DFT results

With r2SCAN+SOC, we obtain for the (110) surface of half-Heusler CaAuBi (d_slab = 4.8 Å) a conduction band minimum below the vacuum level of 3.26 eV.
With DFT-PBEsol, we obtain for the (001) surface of FePSe (P21/c) (d_slab = 10.6 Å) a conduction band minimum below the vacuum level of 5.05 eV.
With revTPSS, we obtain for a 2D slab of 2H-tungsten ditelluride (4L) a conduction band minimum below the vacuum level of 3.76 eV.
Calculations on Cu substituting for Zn in a sheet of SnZnS2 (1 in 8) with DFT-HSE06 (remark: doubtful) yield a conduction band minimum below the vacuum level of 5.48 eV.
With HSEsol, we obtain for the (100) surface of Fr2MoOCl5 (I4mm) (d_slab = 7.3 Å) a conduction band minimum below the vacuum level of 3.95 eV.
Calculations on the (010) surface of Ge9C (Cm) (d_slab = 7.7 Å) with DFT-r2SCAN yield a conduction band minimum below the vacuum level of 4.60 eV.
With HSE12, we obtain for the (10-10) surface of KFeMo2O8 (P-3m1) (4.9 Å film) (remark: doubtful: the run may have ended in a false, metastable or unconverged electronic or spin state) a conduction band minimum below the vacuum level of 3.48 eV.
Calculations on a neutral vacancy on the Te sublattice (site 3 of 9) in a sheet of Sc2Bi2Sb2Te9 (30-atom host supercell) with DFT-r2SCAN (remark: doubtful) yield a conduction band minimum below the vacuum level of 4.64 eV.